Calculated properties

Calculations on GaInB2N4 [I-42m] with PBEsol (remark: without LO-TO splitting) yield a highest-frequency Γ mode without LO–TO splitting of 897 1/cm.
Calculations on Si3CO8 [C2] with r2SCAN yield a Voigt–Reuss–Hill shear modulus of 25.41 GPa, an E_VRH of 67.25 GPa, a ν_VRH of 0.324, a longitudinal wave speed cL in a polycrystal of 6.637 km/s and a transverse elastic wave velocity in the polycrystal of 3.390 km/s.
Calculations on V5NbC3 [P31m] with SCAN+rVV10 yield a N(E) within ~0.2 eV of EF of 0.421 states/eV per atom.
Calculations on GaZn3Ir2Fe4Ru2Ti4 [Fmm2] (P = 4 GPa) with PBEsol+DMFT yield a long-time d-shell moment in the paramagnet (maximum over sites) of 1.406 Bohr magnetons, a largest instantaneous d-shell magnetic moment of 2.119 Bohr magnetons and a quasi-particle mass in units of the bare band mass of 1.985.
Calculations on Ga6AsP5 [C222] (-0.8% uniaxial strain parallel to [010]) with HSE06 yield a calculated energy gap of 2.10 eV.
With r2SCAN+SOC, we obtain for La5CSe4 [I4] a formation energy per atom of -1.86 eV per atom.
With PBEsol, we obtain for RuCo2Pt5Ni2 [P2/m] a calculated energy gap of 0.00 eV.
With r2SCAN, we obtain for CuTlSe2 [P-4m2] a Voigt–Reuss–Hill shear modulus of 18.66 GPa, an E_VRH of 50.10 GPa, a second-order elastic constant C11 of 83.08 GPa, a second-order elastic constant C12 of 30.94 GPa, a second-order elastic constant C13 of 46.12 GPa and a second-order elastic constant C33 of 65.91 GPa.
Calculations on AlAuHf2 [I4/mmm] with PBEsol (remark: without LO-TO splitting) yield a highest-frequency Γ mode without LO–TO splitting of 315 1/cm.
With GW (G0W0 from r2SCAN), we obtain for Sc2MgSiSe6 [R-3] a calculated smallest direct gap of 1.697 eV.
With r2SCAN, we obtain for Ag5PO4F2 [Amm2] (-3% uniaxial strain parallel to [100]) a V/N of 13.8 Å3/atom.
With LDA, we obtain for AlMnCu2O4 [P-3m1] a net spin moment of 0.28 Bohr magnetons per atom.
With r2SCAN+rVV10, we obtain for Al4GaSc3N8 [Cm] (remark: doubtful: it includes the strain energy of another functional's geometry) a formation energy per atom of -1.61 eV per atom.
Calculations on TaLi7O6 [R3] ((10-10)-plane biaxial strain: +0.5%) with PBEsol (remark: doubtful) yield a CBM effective mass of 2.40 m0.
With r2SCAN, we obtain for Ni3AgCuGa3 [Pmm2] (+1.5% biaxial strain in the (100) plane, other dimensions held) a N(E) within ~0.2 eV of EF of 0.480 states/eV per atom, a strain-induced change in total energy of 5.310 meV/atom and an avg. in-plane stress (+ = tension) of 4.256 GPa.
Calculations on NpBr4 [I4_1/amd] with PBEsol yield a V/N of 29.8 Å3/atom.